Formula	System	Functional	Remark	Result
gaseous IF6⁺	singlet, cation of: iodine hexafluoride	ωB97X-D3(BJ)	-	ZPE correction 0.455 eV; harmonic frequency of the softest vibrational mode 215 cm⁻¹; highest harmonic vibrational frequency 813 cm⁻¹
gas-phase reaction VCl3(SH) → VCl3 + SH	-	ωB97M-V//PBE0-D3(BJ)	not checked against measurements; unsure, as CCSD(T) disagrees	bond dissociation enthalpy (BDE) at 298 K 198.2 kJ/mol; Gibbs energy change on reaction at 298 K and 1 bar 154 kJ/mol; Gibbs energy change on reaction at 500 K and 1 bar 125 kJ/mol; Gibbs energy change on reaction at 700 K and 1 bar 96 kJ/mol
NH$_{3}$ on the fluorinated (111) surface of bixbyite In$_{2}$O$_{3}$ carrying 3.4 bridging F atoms per nm²	coverage 0.56 per nm², intact	r²SCAN+rVV10	-	surface distortion energy 0.19 eV; adsorbate contribution to the deformation energy 0.02 eV; E$_{int}$ between the deformed adsorbate and surface -1.55 eV; adsorption energy contribution from nonlocal vdW correlation -0.14 eV; ΔE$_{ZPE}$ on adsorption 0.12 eV; highest adsorbate harmonic frequency 3586 cm⁻¹
bare (100) face of TiN	HfCl4 adsorbed on a full inhibitor layer of aniline (bound by aniline → C6H6N* + ½ H2; 4.5 per nm²), less one molecule per cell,, 1.78 nm² cell	transition-state theory on r²SCAN+rVV10	not checked against measurements; with estimated vibrations	Arrhenius E$_{des}$ for intact molecular desorption at 250 °C 0.63 eV; log10 of the desorption prefactor of the molecularly adsorbed species in s⁻¹ at 250 °C 16.9; log10(k$_{des}$/s⁻¹) for molecular desorption at 150 °C 9.4; log10(k$_{des}$/s⁻¹) for molecular desorption at 250 °C 10.9; log10(k$_{des}$/s⁻¹) for molecular desorption at 350 °C 11.8
SnS-structured monolayer SnSe	at +2% strain along the armchair axis with the other axis held, in a form with the polar displacement turned along the zigzag axis, on the polar form's lattice	DFT (LDA)	not checked against measurements	E$_{tot}$ w.r.t. the polar form 3.01 meV per 4-atom cell
the aqueous oxidation of the Ge-Ge bond of GeF3-GeH3 (a cluster model of germanium) by H2O2	3 further explicit waters, etchant at 1 mol/L, multistep oxidation	r²SCAN-D4/SMD//B3LYP-D4	this method missed its lab check; the vibrations don't confirm a saddle	relative free energy ΔG of transition state 2 (Ge–O bond making accompanied by 2 H transfers) at 25 °C with the separated reactants taken as zero 57.4 kJ/mol
Pca21-phase ZrO$_{2}$ in which Si fills adjacent cation planes normal to a in turn, on 12.5% of the cation sites	stress-free, Zr28Si4O64 cell, single domain, axis 1 the long one and 3 along the polarization as counted from fluorite	r²SCAN+rVV10	-	clamped-ion elastic constant C33 439 GPa
β-Si$_{3}$N$_{4}$(0001) with 6.0 OH/nm² and 6.0 NH/nm²	reaction O-H* + Ru(EtCp)2 → O-Ru(EtCp)* + EtCpH (Ru(EtCp)2 = bis(ethylcyclopentadienyl)ruthenium), 1.50 nm² cell	rev-vdW-DF2//r²SCAN+rVV10	not checked against measurements; the slab has a lower form	energy of the adsorbed products relative to the separated reactants 0.70 eV; reaction energy from the separated reactants to the separated products 1.97 eV; reaction energy between isolated reactants and isolated products, surface annealed 1.86 eV; energy of desorption of the volatile product 1.27 eV
Ir(111), with a quarter layer of O in fcc hollows (2×2)	surface Ir atom (bonded to 9 Ir, and to I of the adsorbate; 1.2 Å below the adsorbate-free surface's top heavy atom) beside intact adsorbed SiH2I2, coverage 0.98 per nm²	r²SCAN ΔSCF on r²SCAN+rVV10 geometries	its lab check passed, but had no case like this; at best metastable, as a reacted form is lower	Ir 4f7/2 binding energy (referenced to the Fermi level, calibrated to one measured line) 60.40 eV; ΔBE(Ir 4f7/2) vs. the substrate peak -0.41 eV; initial-state component of the Ir 4f7/2 binding energy shift with respect to the substrate line -0.52 eV; relaxation contribution to the Ir 4f7/2 chemical shift with respect to the substrate peak 0.11 eV
amorphous GaZnO_x (Ga/Zn = 1/1)	36 Ga atoms, defect-free, quenched sample 1	DFT-r2SCAN	such values missed their lab check; a learned potential made the glass	overall mean magnitude of the ⁷¹Ga NMR quadrupolar coupling C_Q 15.8 MHz; site-averaged magnitude of the ⁷¹Ga NMR quadrupolar coupling C_Q (30 sites with 4 O in the first coordination shell) 15.9 MHz; site-averaged magnitude of the ⁷¹Ga NMR quadrupolar coupling C_Q (6 sites with 5 O in the first coordination shell) 15.2 MHz
Cu_3 on clean InP(110)	lowest form found, unreacted with the surface	rev-vdW-DF2	the same calculation in r2SCAN+rVV10 missed its lab check; may include a change of the surface itself; an atom lies within the surface; rests on an intact structure that is metastable against reacting with the surface; a cluster reacted with the surface in this method; the flat form isn't level	formation energy per atom with respect to bulk metal 0.83 eV; cluster binding energy per atom with respect to atoms in vacuum (> 0 if bound) 2.77 eV
breaking of the In-P bond in a cluster model of InP, InCl$_{2}$(H$_{2}$O)-PH$_{2}$, on reaction with OH⁻ in the aqueous phase	3 further explicit waters, etchant at 1 mol/L, hydrolysis	LC-ωPBE-D3(BJ)/SMD//B3LYP-D4	this method missed its lab check; includes the metal's uptake of water; the metal may hold too few waters	free energy of the pre-reaction complex with respect to the isolated reactants at 25 °C -38.9 kJ/mol; Gibbs energy of the first transition state relative to the separated reactants (3 H transfers, 25 °C) 52.0 kJ/mol; G(intermediate) − G(separated reactants) at 25 °C (bond intact, no new metal-bound group other than water) -15.4 kJ/mol; ΔG of TS2 vs. separated reactants (In–P cleavage, 25 °C) -3.9 kJ/mol; G$_{rel}$ of the product complex (25 °C, reference: infinitely separated reactants) -11.4 kJ/mol